DFT results

Compound	Space group	Functional	Result
Cu1 La1 S1 Te1	No. 14	DFT (r2SCAN)	modulus of the sulfur nuclear quadrupole coupling e²Qq/h 6.08 MHz; highest pure quadrupole resonance frequency of sulfur 3.17 MHz
Ni2 P2 Ti1	No. 164	DFT (r2SCAN)	modulus of the nickel nuclear quadrupole coupling e²Qq/h 10.9 MHz; highest pure quadrupole resonance frequency of nickel 5.46 MHz; principal component of the electric field gradient at the phosphorus site 0.80 ×10²¹ V/m²; phosphorus electric field gradient (EFG) asymmetry parameter 0.00
Ba1 Ir1 Zn2	No. 63	DFT (r2SCAN)	modulus of the zinc nuclear quadrupole coupling e²Qq/h 24.3 MHz; highest pure quadrupole resonance frequency of zinc 7.29 MHz
Ga2 Ir1 Sr1	No. 59	DFT (r2SCAN)	modulus of the gallium nuclear quadrupole coupling e²Qq/h 49.5 MHz; highest pure quadrupole resonance frequency of gallium 24.8 MHz
Cs1 I4 Na1 Tl2	No. 10	r²SCAN+rVV10	modulus of the sodium nuclear quadrupole coupling e²Qq/h 0.319 MHz; highest pure quadrupole resonance frequency of sodium 0.176 MHz
Mn1 N2 Sc1	No. 12	DFT (r2SCAN)	modulus of the scandium nuclear quadrupole coupling e²Qq/h 8.65 MHz; highest pure quadrupole resonance frequency of scandium 1.78 MHz; principal component of the electric field gradient at the nitrogen site -0.22 ×10²¹ V/m²; nitrogen electric field gradient (EFG) asymmetry parameter 0.41; modulus of the nitrogen nuclear quadrupole coupling e²Qq/h 0.108 MHz; highest pure quadrupole resonance frequency of nitrogen 0.092 MHz
Nb1 Sn1 Ti1	No. 194	DFT (r2SCAN)	modulus of the niobium nuclear quadrupole coupling e²Qq/h 37.3 MHz; highest pure quadrupole resonance frequency of niobium 6.22 MHz; principal component of the electric field gradient at the tin site 3.29 ×10²¹ V/m²; tin electric field gradient (EFG) asymmetry parameter 0.00
ScTi2P	Cmcm	DFT (r2SCAN)	modulus of the titanium nuclear quadrupole coupling e²Qq/h 10.2 MHz; highest pure quadrupole resonance frequency of titanium 2.08 MHz; principal component of the electric field gradient at the phosphorus site 1.21 ×10²¹ V/m²; phosphorus electric field gradient (EFG) asymmetry parameter 0.85
Hg1 I3 K3	No. 148	r²SCAN+rVV10	modulus of the iodine nuclear quadrupole coupling e²Qq/h 24.2 MHz; highest pure quadrupole resonance frequency of iodine 7.05 MHz
In1 La2 O6 Pd1	No. 14	DFT (r2SCAN)	modulus of the indium nuclear quadrupole coupling e²Qq/h 201 MHz; highest pure quadrupole resonance frequency of indium 32.2 MHz
Cu2 Hf1 Pd6	No. 12	DFT (r2SCAN)	modulus of the copper nuclear quadrupole coupling e²Qq/h 11.9 MHz; highest pure quadrupole resonance frequency of copper 6.20 MHz
Cs2 Ni2 Rh1 S4	No. 69	r²SCAN+rVV10	modulus of the sulfur nuclear quadrupole coupling e²Qq/h 6.20 MHz; highest pure quadrupole resonance frequency of sulfur 3.45 MHz
Mn1 S2	No. 227	DFT (r2SCAN)	modulus of the sulfur nuclear quadrupole coupling e²Qq/h 3.82 MHz; highest pure quadrupole resonance frequency of sulfur 1.91 MHz
Ga1 Mg1 Zn6	No. 25	DFT (r2SCAN)	modulus of the gallium nuclear quadrupole coupling e²Qq/h 9.93 MHz; highest pure quadrupole resonance frequency of gallium 5.05 MHz
Au1 Cl1 Cs1 Rb1	No. 160	r²SCAN+rVV10	modulus of the rubidium nuclear quadrupole coupling e²Qq/h 1.81 MHz; highest pure quadrupole resonance frequency of rubidium 0.906 MHz; principal component of the electric field gradient at the chlorine site -0.194 ×10²¹ V/m²; chlorine electric field gradient (EFG) asymmetry parameter 0.00; modulus of the chlorine nuclear quadrupole coupling e²Qq/h 0.384 MHz; highest pure quadrupole resonance frequency of chlorine 0.192 MHz
C6 Co1 Cs2 N6 Rb1	No. 14	DFT (r2SCAN)	modulus of the rubidium nuclear quadrupole coupling e²Qq/h 4.71 MHz; highest pure quadrupole resonance frequency of rubidium 2.60 MHz; principal component of the electric field gradient at the cobalt site -0.35 ×10²¹ V/m²; cobalt electric field gradient (EFG) asymmetry parameter 0.90; modulus of the cobalt nuclear quadrupole coupling e²Qq/h 3.51 MHz; highest pure quadrupole resonance frequency of cobalt 0.687 MHz